DFT results

With DFT (LDA), we obtain for ordered Ca0.5Sr0.5TiO3 (Fm-3m, No. 225) a Poisson's ratio (Hill average) of 0.250, a longitudinal speed of sound in a polycrystal of 8.810 km/s, a transverse speed of sound in a polycrystal of 5.085 km/s and an elastic Debye temperature of 749.2 K.

Calculations on NbLi3S4 (P-43m, No. 215) (fixed Li3CrS4 cell) with BLYP yield a Poisson's ratio (Hill average) of 0.277, a longitudinal speed of sound in a polycrystal of 3.463 km/s, a transverse speed of sound in a polycrystal of 1.922 km/s and an elastic Debye temperature of 209.1 K.

With DFT-PBEsol, we obtain for SnAuLu (F-43m, No. 216) a Poisson's ratio (Hill average) of 0.293, a longitudinal speed of sound in a polycrystal of 3.752 km/s, a transverse speed of sound in a polycrystal of 2.028 km/s and an elastic Debye temperature of 234.9 K.

When NiH (Fm-3m) is measured, the Debye temperature is 366 K. Calculations on NiH (Fm-3m) with DFT-PBEsol yield a Poisson's ratio (Hill average) of 0.345, a longitudinal speed of sound in a polycrystal of 6.418 km/s, a transverse speed of sound in a polycrystal of 3.125 km/s and an elastic Debye temperature of 569.8 K.

With DFT-PBEsol, we obtain for rubidium magnesium fluoride (Pm-3m, No. 221) (fixed KMgF3 cell) a Poisson's ratio (Hill average) of 0.254, a longitudinal speed of sound in a polycrystal of 6.147 km/s, a transverse speed of sound in a polycrystal of 3.528 km/s and an elastic Debye temperature of 499.9 K.

In experiments on PbSe (Fm-3m), the Poisson's ratio is 0.27 (polycrystal, PECS sintered), the longitudinal speed of sound is 3220 m/s (NaCl type), the transverse speed of sound is 1750 m/s, or 1.75 km/s (300 K, ultrasonic pulse-echo) and the Debye temperature is 144 K. With r2SCAN+rVV10, we obtain for rocksalt lead selenide (Fm-3m, No. 225) a Poisson's ratio (Hill average) of 0.266, a longitudinal speed of sound in a polycrystal of 3.446 km/s, a transverse speed of sound in a polycrystal of 1.947 km/s and an elastic Debye temperature of 210.2 K.

Calculations on C15 Pt2Ca (Fd-3m, No. 227) with DFT-r2SCAN yield a Poisson's ratio (Hill average) of 0.310, a longitudinal speed of sound in a polycrystal of 4.296 km/s, a transverse speed of sound in a polycrystal of 2.254 km/s and an elastic Debye temperature of 282.6 K.

With DFT-r2SCAN, we obtain for InAlO3 (Pm-3m) a Poisson's ratio (Hill average) of 0.285, a longitudinal speed of sound in a polycrystal of 7.324 km/s, a transverse speed of sound in a polycrystal of 4.016 km/s and an elastic Debye temperature of 621.8 K.

In experiments on InN (P63mc), the Debye temperature is 660 K (calorimetric, fit over narrow temperature range, heat capacity Debye fit). Calculations on rocksalt indium nitride (Fm-3m, No. 225) with DFT-PBE yield a Poisson's ratio (Hill average) of 0.251, a longitudinal speed of sound in a polycrystal of 5.909 km/s, a transverse speed of sound in a polycrystal of 3.408 km/s and an elastic Debye temperature of 478.5 K.

With PW91, we obtain for L12 Ni3Ge a Poisson's ratio (Hill average) of 0.308, a longitudinal speed of sound in a polycrystal of 5.761 km/s, a transverse speed of sound in a polycrystal of 3.032 km/s and an elastic Debye temperature of 447.4 K.

With DFT-PBE, we obtain for L12 Mg3In (Pm-3m) a Poisson's ratio (Hill average) of 0.295, a longitudinal speed of sound in a polycrystal of 4.327 km/s, a transverse speed of sound in a polycrystal of 2.332 km/s and an elastic Debye temperature of 273.1 K.

With DFT-PBE, we obtain for mercuric fluoride (Fm-3m, No. 225) (fixed CdF2 cell) a Poisson's ratio (Hill average) of 0.429, a longitudinal speed of sound in a polycrystal of 4.046 km/s, a transverse speed of sound in a polycrystal of 1.424 km/s and an elastic Debye temperature of 201.0 K.